Simulation summary

According to LDA, Bi₂Na₂Se₃S [Imm2, No. 44] (remark: doubtful: the cell and its end members may not have kept one structure) has a mixing energy relative to NaBiS₂ and NaBiSe₂ in the I41/amd structure of 7.768 meV atom⁻¹. At the PBE+D3 level, BiNaSeS [I4₁md, No. 109] (remark: doubtful: it includes the strain energy of another functional's geometry) shows a mixing energy relative to NaBiS₂ and NaBiSe₂ in the I41/amd structure of 10.22 meV atom⁻¹.